RPBE run on Rh-Cu-Al compound Rh3CuAl2 (space group P-3m1) (remark: −0.11 eV on another face) finished: difference in adsorption energy (H minus OH) calculated with the RPBE functional = -0.31 eV